Simulation summary

## monoclinic GeHf2N4 [Pm]
PBE results
remark: doubtful: it includes the strain energy of another functional's geometry
formation enthalpy: -1.1 eV per atom

## tetragonal CoFeNi2 [P4mm]
PBE results
mass per unit volume: 8.677 g cm⁻³
average distance from each atom to its closest neighbor: 2.477 Å
length of lattice vector a: 2.489 Å
unit cell dimension c: 7.172 Å
avg. NN distance at the Co site (12 neighbors): 2.505 Å

## triclinic H12CuSnN2O6 [P-1], +3% biaxial strain in the (100) plane, other dimensions held
HSE06 results
largest local spin magnetic moment μ_spin: 0.705 μ_B

## monoclinic MnFe2Co [C2/m], -1.2% uniaxial strain along [100]
PBE results
cell volume per atom: 11 A^3/atom

## orthorhombic AuSn2Sb2 [C222], -2.25% uniaxial strain along [100]
PBEsol+D3(BJ) results
density of states N(E) averaged over approximately EF ± 0.2 eV: 0.474 states/eV per atom

## tetragonal WMn [P4/mmm]
PET-OMat-S (machine-learned potential) results
cell volume per atom: 13 A^3/atom

## tetragonal SrPbSnTiO6 [I-4]
PBEsol results
remark: doubtful: it includes the strain energy of another functional's geometry
formation enthalpy: -2.5 eV per atom

## trigonal In2AlP3 [P-3m1]
LDA results
density of states N(E) averaged over approximately EF ± 0.2 eV: 0.492 states/eV per atom